[r2SCAN+rVV10] unsupported 5-cation-layer (111) slab cleaved from ferroelectric o-HfO2 (Pca21), polar axis along c, 1×2 cell, F⁻ adsorption on the positive face and F-for-O substitution on the negative face, 1 of each per 90 Å² cell (remark: not checked against measurements): layer-resolved ECoN, cation layer 1 from the positive (P+) polar surface = 5.7, layer-resolved ECoN, cation layer 2 from the positive (P+) polar surface = 6.8, layer-resolved ECoN, cation layer 3 from the positive (P+) polar surface = 6.8, layer-resolved ECoN, cation layer 4 from the positive (P+) polar surface = 6.8, layer-resolved ECoN, cation layer 5 from the positive (P+) polar surface = 5.8
[r2SCAN+rVV10] unsupported 5-cation-layer (111) slab cleaved from ferroelectric o-Hf0.5Zr0.5O2 (Pca21), polar axis c, Hf and Zr in alternate planes, at -3% biaxial strain, with 1 × (OH⁻ added on the positive face and H⁺ added on the negative face) per 43 Å² cell (remark: not checked against measurements): layer-resolved ECoN, cation layer 1 from the positive (P+) polar surface = 6.1, layer-resolved ECoN, cation layer 2 from the positive (P+) polar surface = 6.7, layer-resolved ECoN, cation layer 3 from the positive (P+) polar surface = 6.8, layer-resolved ECoN, cation layer 4 from the positive (P+) polar surface = 6.7, layer-resolved ECoN, cation layer 5 from the positive (P+) polar surface = 5.9
[r2SCAN+rVV10] a free-standing (111) film of 5 cation layers cut from polar orthorhombic (Pca21) ZrO2, polar axis c, with 1 × (O replaced by N on the positive face and O replaced by F on the negative face) per 46 Å² cell (remark: not checked against measurements): layer-resolved ECoN, cation layer 1 from the positive (P+) polar surface = 5.5, layer-resolved ECoN, cation layer 2 from the positive (P+) polar surface = 6.7, layer-resolved ECoN, cation layer 3 from the positive (P+) polar surface = 6.7, layer-resolved ECoN, cation layer 4 from the positive (P+) polar surface = 6.7, layer-resolved ECoN, cation layer 5 from the positive (P+) polar surface = 5.8